Calculated properties

PBEsol + Landauer transport predicts that W impurity at the hcp Ru (10-11)[1-210] symmetric tilt GB (substituting for Ru, 2.53 solute atoms per nm²) (remark: the same calculation in r2SCAN missed its lab check on pure metals' clean boundaries; may not be converged) has a specific resistance added to the clean boundary's of 0.072 fΩ m², a specific resistance of 0.355 fΩ m², a mean electron reflection probability of 36.5 % and a Landauer conductance per area of 1.027 ×10¹⁵ S/m².
r²SCAN ΔSCF on r²SCAN+rVV10 geometries gives a Hf atom (in C12H14Hf; bonded to 10 C, and to 2 O of the surface) of the adsorbed product of the step O-H* + O-Hf(MeCp)2(OMe)* → (O)2Hf(MeCp)2* + MeOH (earlier: Hf(MeCp)2Me(OMe) binds at O-H and loses Me as CH4) on am-SiO2 with a surface OH concentration of 4.1 per nm² (coverage 0.69 per nm²) (remark: its lab check passed, but had no case like this; one small patch, and a learned potential made the glass; the surface is metastable, as it has a lower form; its calibration, in a metal, may not carry over; the product may have lower forms; less sure for a transition metal in a compound) a core-level Hf 4f7/2 binding energy (from the vacuum level of the adsorbate-free surface, calibrated to one measured line) of 21.97 eV.
r²SCAN ΔSCF gives F_i-Mg_Zn in GaInO4Zn (space group P2/m) (Ga and Zn ordered in rows, charge -1, atom: Mg with 1 F at 1.91 Å and 5 O at 2.01 to 2.21 Å, part of the defect) (remark: such values missed their lab check, which had only other elements; the frozen core may make Mg's shifts 10 to 20% too large) a core-level Mg 2p binding-energy shift (relative to Mg on Zn's site at charge 0) of -0.39 eV, an initial-state part of the Mg 2p shift (relative to Mg on Zn's site at charge 0) of -0.44 eV and a final-state (screening) part of the Mg 2p shift (relative to Mg on Zn's site at charge 0) of 0.05 eV.
r²SCAN+rVV10 gives a slab model of the tetragonal HfO2 (112) surface (P42/nmc, free-standing, 8 cation layers) (indexed on a 3.6 × 3.6 × 5.2 Å cell, with 3 × (O replaced by NH) on each face per 36 Å² cell) (remark: not checked against measurements) a mean cation Bader charge in cation layer 1 (counted from the surface, mean of both faces) of 2.53 e, a mean cation Bader charge in cation layer 2 (counted from the surface, mean of both faces) of 2.59 e, a mean cation Bader charge in cation layer 3 (counted from the surface, mean of both faces) of 2.65 e and a mean cation Bader charge in cation layer 4 (counted from the surface, mean of both faces) of 2.67 e.
HSE06 ΔSCF on r²SCAN+rVV10 geometries gives a C atom (bonded to 3 H and Si; one of 6 alike) of intact adsorbed SiMe3(NHSiMe3) on bare Si(100), with buckled dimers (p(2×2)) (coverage 0.85 per nm²) (remark: not checked against measurements; at best metastable, as a reacted form is lower) a core-level C 1s binding-energy shift (relative to C bonded to 3 H and Si in gaseous SiMe3(NHSiMe3)) of -0.09 eV.
BEEF-vdW on rescaled rev-vdW-DF2 geometries predicts that atomic Si on the Al-terminated θ-CuAl2(001) surface (1.4 Si atoms/nm², most stable site) (remark: the same calculation in rev-vdW-DF2 missed its lab check on pure metals) has an adsorption energy (Si taken from solid Si, negative if exothermic) of 0.04 eV.
DFT (r2SCAN) gives Sb2SrZn (space group Pnma) (r2SCAN structure, axes b < c < a) (remark: without dispersion, so weakly bound layers or chains may lie too far apart; its Fermi surface is small, so slight doping could change this greatly) a mean Fermi velocity of 4.14 ×10⁵ m/s.
RPBE//r²SCAN+rVV10 gives the reaction SiCl4(g) → SiCl3* + Cl* (dissociative adsorption) at two neighbouring atoms of a step's edge (bare C and bare C) on stepped (0001) surface of 4H-SiC (bilayer step height), all other surface sites capped by H (2.62 nm² cell) (remark: not checked against measurements) an adsorption energy before reaction (negative if bound) of 0.22 eV and a reaction energy (from the separated reactants to the product) of 0.23 eV.
harmonic transition-state theory on rev-vdW-DF2 gives the surface reaction MoF6(ads) + Al(ads) → MoF5(ads) + AlF(ads) on Mo(111) (remark: this method missed its lab check on barriers; further bonds break past the saddle) a log10 of the forward rate constant in s⁻¹ (200 °C, per site at unit coverages) of 4.7, a log10 of the forward rate constant in s⁻¹ (300 °C, per site at unit coverages) of 5.8, a log10 of the forward rate constant in s⁻¹ (400 °C, per site at unit coverages) of 6.6 and a log10 of the backward rate constant in s⁻¹ (300 °C, per site at unit coverages) of -14.0.
DFT (r2SCAN) predicts that N on O's site next to interstitial H in HfSiO4 (space group I41/amd) (charge +2, C1 symmetry, local vibrational mode: the 4th highest of 4, in a phonon gap) (remark: its lab check passed, but had no case like this) has a harmonic wavenumber of 739 cm-1, a harmonic wavenumber (D in place of the defect's H) of 724 cm-1, a harmonic wavenumber (¹⁵N in place of ¹⁴N at the defect's N) of 729 cm-1 and a harmonic wavenumber (¹⁸O in place of ¹⁶O at an O 1.51 Å from the defect's N) of 724 cm-1.
r²SCAN on r²SCAN+rVV10 geometries predicts that a C atom (bonded to 3 H and S) of intact adsorbed MeSH on bare Ir(111) (coverage 0.98 per nm²) has a Bader charge of C (ground state) of -0.16 e, a Bader charge of C (with the core hole, counting its charge) of -1.15 e and an adsorbate's gain of Bader electrons with the core hole (which overstates the charge transfer) of 0.54.
r²SCAN+rVV10 on rescaled r²SCAN geometries predicts that N at a vacancy trap on the Ru sublattice of AlRu (space group Pm-3m) (N next to 2 Al and 3 Ru, including the vacancy's formation, N taken from NH3 with release of H2, removed Ru referred to the pure element) (remark: not checked against measurements) has a solution energy (without zero-point energy) of 2.89 eV and a solution energy (with zero-point energy from r2SCAN) of 2.48 eV.
RPBE-D3//r²SCAN+rVV10 predicts that atomic Cl adsorbed on fluorinated MgO(111), with 13.1 bridging F per nm² (coverage 1.09 per nm²) (remark: not checked against measurements) has an adsorption energy (negative if bound) of -0.16 eV and an adsorption energy (against half a free Cl2 molecule) of 1.13 eV.
RPBE-D3//r²SCAN+rVV10 predicts that BuPO3H2 adsorbed on hydroxylated α-Al2O3(0001), with 15.3 bridging OH per nm² (coverage 0.73 per nm², intact) (remark: not checked against measurements) has an adsorption energy (negative if bound) of -1.43 eV.
ωB97M-V//r²SCAN+rVV10 predicts that tBuCOOH adsorbed on bare Cu2O(111) (coverage 0.81 per nm², intact) has an adsorption energy (negative if bound) of -1.88 eV.
RPBE//r²SCAN+rVV10 gives the reaction Ru(tmm)(CO)3 → C7H5O3Ru* + H* (by C-H scission; Ru(tmm)(CO)3 = tricarbonyl(trimethylenemethane)ruthenium) on clean (110) surface of tungsten (1.13 nm² cell) (remark: r2SCAN+rVV10 missed its lab check on barriers) a transition-state energy (relative to the separated reactants) of -2.44 eV.